Calculated properties

[DFT (PBEsol)] Ga2GeSi5As2 in R-3m: average volume per atom = 21.4 A^3/atom
[r²SCANh] Al1 C4 Li1 N8 Sr2 in #121: computed bandgap = 4.38 eV
[AMSET without the carriers' screening of phonons (r²SCAN's bands fitted to HSE06's, with spin-orbit coupling)] Bi8 Co9 Cu1 Sn2 Zr10 in #81, temperature: 900, bands: hse06, carriers: electrons, doping: 19: AMSET electron drift mobility at T = 900 K = 10 cm2/V·s, AMSET electron mobility along the second-best axis at 900 K = 6 cm2/V·s, polar optical phonon (POP) fraction of intrinsic electron scattering at 900 K = 97 %, polar optical phonon scattering rate of electrons in the pure crystal at 900 K = 105.7 per ps, AMSET-calculated mobility at 900 K for an electron concentration of 10¹⁹ cm⁻³ = 9 cm2/V·s, σ (AMSET, n_e = 10¹⁹ cm⁻³, T = 900 K) = 14 S/cm
[DFT (r2SCAN)] K5 O1 in #59: theoretical density = 1.11 g/cm3, ΔE vs. competing phases = 28 meV/atom, cohesive energy E_c = 1.74 eV per atom, DOS at the Fermi level = 0.46 per eV per atom
[at 0 K, r²SCAN] Ba1 Na1 O6 Ta1 Ti1 in #160: maximum r_ij^S = 63.30 pm/V, largest product of refractive index cubed and clamped Pockels coefficient = 715.6 pm/V, maximum clamped EO figure of merit n³r/ε_r (ε_r in the field direction) = 9.37 pm/V
[r²SCAN, from the Fermi surface] Pt5 Te4 in #14: average plasma frequency = 3.30 eV
[DFT (r2SCAN)] Sc4Mo5C9 in P63/mmc: theoretical density = 6.44 g/cm3, ΔE vs. competing phases = 10 meV/atom, cohesive energy E_c = 6.68 eV per atom, DOS at the Fermi level = 0.47 per eV per atom
[BSE on r²SCAN] TaOCl3 in P63/m: oxygen K-edge XANES linear dichroic signal = 5.57 Mb, BSE core-exciton binding energy of the first O K-edge peak = 1.3 eV
[DFT (r2SCAN)] Be2 Ge1 N4 Si1 in #82, temperature: 300: phonon thermal conductivity along the c axis at 300 K from r2SCAN Boltzmann transport calculations = 109.46 W/(m K)
[r²SCAN's bands fitted to HSE06's (with spin-orbit coupling)] S2 Sc2 Se2 Te3 Y2 in #10: E_CBM − E_VBM of the bands used (HSE06+SOC) = 0.47 eV
[DFT (r2SCAN)] N2 Nb1 Ta1 in #174, (10-12)-oriented surface: surface formation energy = 2.49 J m⁻²
[r²SCAN+rVV10] Al3 Bi1 In2 Sb4 in #160, (0001)-oriented surface (remark: may be polar): surface formation energy = 0.64 J m⁻²
[optB86b-vdW] Pt2 Rh1 in #164: theoretical density = 18.37 g/cm3, ΔE vs. competing phases = 17 meV/atom, DOS at the Fermi level = 2.00 per eV per atom
[r²SCANh] Hf1 O1 Zr1 in #65: total magnetic moment per atom = 0.00 Bohr magnetons per atom
[r²SCAN+rVV10] GaAlN2 in Pna21: theoretical density = 4.78 g/cm3, ΔE vs. competing phases = 2 meV/atom, cohesive energy E_c = 5.29 eV per atom
[DFT (r2SCAN)] HfZrCu in P4/nmm, (103) surface: vacuum work function = 3.99 eV